Simulation summary

compound; symmetry; method; remark; E_f [eV per atom]
CoFe; Cmmm, No. 65; LDA; doubtful: it includes the strain energy of another functional's geometry; 0.10